Calculated properties

Task: estimate the CCSD(T)//ωB97X-D3(BJ) result for the gas-phase electron-impact dissociative ionization e + NbCl5(PH3) → NbCl5⁺ + PH3 + 2e (remark: not checked against measurements).
Answer: thermodynamic energy threshold E_thr at 0 K 10.81 eV

Task: estimate the ωB97M-V//ωB97X-D3(BJ) result for the gas-phase ion-pair formation e⁻ + V(tBu)Cl3 → V(tBu)Cl2⁺ + Cl⁻ + e⁻ (remark: not checked against measurements).
Answer: thermodynamic energy threshold E_thr at 0 K 7.66 eV

Q: What does B2GP-PLYP-D3(BJ)//ωB97X-D3(BJ) give for the gas-phase dissociative electron attachment e⁻ + BMe2(OPh) → BMe2⁻ + OPh (remark: not checked against measurements; spin-contaminated)?
A: The thermodynamic energy threshold E_thr at 0 K is 5.25 eV.

Q: What does r2SCAN-D4//ωB97X-D3(BJ) give for the gas-phase dissociative ionization e⁻ + Sc(NH2)(OiPr)2 → Sc(NH2)(OiPr) + OiPr⁺ (rearranged) + 2 e⁻ (remark: not checked against measurements)?
A: The thermodynamic energy threshold E_thr at 0 K is 10.58 eV.

Q: What does CCSD(T)//ωB97X-D3(BJ) give for the gas-phase dissociative ionization e⁻ + AlMe2(CH2tBu) → AlMe(CH2tBu)⁺ + CH3 + 2 e⁻ (remark: not checked against measurements)?
A: The thermodynamic energy threshold E_thr at 0 K is 9.31 eV.

Task: estimate the ωB97M-V//ωB97X-D3(BJ) result for the gas-phase dissociative electron attachment e⁻ + Te(NEtMe)2 → Te(NEtMe)⁻ + NEtMe (remark: not checked against measurements).
Answer: thermodynamic energy threshold E_thr at 0 K 0.06 eV

Task: estimate the CCSD(T)//ωB97X-D3(BJ) result for the gas-phase dissociative ionization e⁻ + InMe2(NC4H8) → InMe(NC4H8)⁺ + CH3 + 2 e⁻ (ligand: pyrrolidino) (remark: not checked against measurements).
Answer: thermodynamic energy threshold E_thr at 0 K 8.79 eV

Task: estimate the CCSD(T)//ωB97X-D3(BJ) result for the gas-phase ion-pair formation e⁻ + InCl2(SMe) → InCl2⁻ + SMe⁺ (rearranged) + e⁻ (remark: not checked against measurements).
Answer: thermodynamic energy threshold E_thr at 0 K 7.35 eV

Task: estimate the B2GP-PLYP-D3(BJ)//ωB97X-D3(BJ) result for the gas-phase ion-pair formation e⁻ + TeH(NEt2) → Te(NEt2)⁺ + H⁻ + e⁻ (remark: not checked against measurements; a ground state's spin is unsure).
Answer: thermodynamic energy threshold E_thr at 0 K 9.10 eV

Task: estimate the CCSD(T)//ωB97X-D3(BJ) result for the gas-phase dissociative electron attachment e⁻ + Sb(SiMe3)Cl2 → SbCl2⁻ + SiMe3 (remark: not checked against measurements; a ground state's spin is unsure).
Answer: thermodynamic energy threshold E_thr at 0 K 0.65 eV

Task: estimate the ωB97M-V//ωB97X-D3(BJ) result for the gas-phase ion-pair formation e⁻ + TeMe(OtBu) → Te(OtBu)⁺ + CH3⁻ + e⁻ (remark: not checked against measurements).
Answer: thermodynamic energy threshold E_thr at 0 K 10.13 eV

Task: estimate the ωB97M-V//ωB97X-D3(BJ) result for the gas-phase dissociative ionization e⁻ + HfF(NMe2) → HfF + NMe2⁺ (rearranged) + 2 e⁻ (remark: not checked against measurements).
Answer: thermodynamic energy threshold E_thr at 0 K 9.58 eV

Q: What does ωB97M-V//ωB97X-D3(BJ) give for the gas-phase dissociative ionization e⁻ + ZrCl3(dmae) → ZrCl2(dmae)⁺ + Cl + 2 e⁻ (dmae: 2-dimethylaminoethoxo) (remark: not checked against measurements)?
A: The thermodynamic energy threshold E_thr at 0 K is 10.65 eV.

Q: What does ωB97M-V//ωB97X-D3(BJ) give for the gas-phase ion-pair formation e⁻ + HfBr(NMe2)3 → HfBr(NMe2)2⁻ + NMe2⁺ (rearranged) + e⁻ (remark: not checked against measurements)?
A: The thermodynamic energy threshold E_thr at 0 K is 9.51 eV.

Task: estimate the CCSD(T)//ωB97X-D3(BJ) result for the gas-phase dissociative electron attachment e⁻ + Sb(SiMe3)Cl2 → Sb(SiMe3)Cl + Cl⁻ (remark: not checked against measurements).
Answer: thermodynamic energy threshold E_thr at 0 K -0.20 eV

Q: What does PBE0-D3(BJ)//ωB97X-D3(BJ) give for the gas-phase ion-pair formation e⁻ + YPhCl2 → YCl2⁺ + Ph⁻ + e⁻ (remark: not checked against measurements)?
A: The thermodynamic energy threshold E_thr at 0 K is 8.98 eV.